{"formula": "rhombohedral In4P2AsSb", "sg": "R3m, #160", "case": "+1.6% biaxial strain in the (0001) plane, other dimensions held", "xc": "LAK", "energy relative to the unstrained cell [meV/atom]": 5.565, "mean in-plane stress, positive in tension [GPa]": 1.936}
{"formula": "1T-tin diselenide", "sg": "P-3m1, #164", "case": "+1.5% uniaxial strain along [1-100]", "xc": "MACE-MPA-0+D3(BJ) (machine-learned potential)", "energy relative to the unstrained cell [meV/atom]": 1.380, "uniaxial stress, positive in tension [GPa]": 1.144}
{"formula": "WC-type tantalum nitride", "case": "+3.6% uniaxial strain along [0001]", "xc": "PET-OMat-S (machine-learned potential)", "energy relative to the unstrained cell [meV/atom]": 26.47, "uniaxial stress, positive in tension [GPa]": 20.20}
{"formula": "B2 AlPd", "case": "+1% biaxial strain in the (110) plane", "xc": "MACE-MPA-0 (machine-learned potential)", "energy relative to the unstrained cell [meV/atom]": 2.032, "mean in-plane stress, positive in tension [GPa]": 2.215}